Calculated properties

PBEsol on r²SCAN+rVV10 geometries predicts that (K,Nb)-substituted perovskite CaTiO3 with 1 K_Ca and 1 Nb_Ti in a 8-f.u. cell (one quasi-random cell, stress-free, space group P1, pseudocubic axes a ≤ b ≤ c) (remark: not checked against measurements) has a ⟨Z*_aa⟩ of Ti of 7.01 e, an average Born effective charge of Ti along the b axis of 6.78 e, a mean Born effective charge Z*_cc of Ti of 6.79 e, a ⟨Z*_aa⟩ of Nb of 7.84 e, an average Born effective charge of Nb along the b axis of 7.71 e and a mean Born effective charge Z*_cc of Nb of 7.82 e.
PBEsol on r²SCAN+rVV10 geometries predicts that (Mg, Sb) co-doped rutile TiO2 with 2 Mg and 4 Sb on Ti sites in 12 formula units (lowest arrangement found, stress-free, space group Pmmn, the ideal rutile cell's axes a ≤ b) (remark: not checked against measurements) has a ⟨Z*_aa⟩ of Ti of 5.28 e, an average Born effective charge of Ti along the b axis of 5.28 e, a mean Born effective charge Z*_cc of Ti of 6.04 e, a ⟨Z*_aa⟩ of Sb of 5.46 e, an average Born effective charge of Sb along the b axis of 5.46 e and a mean Born effective charge Z*_cc of Sb of 5.06 e.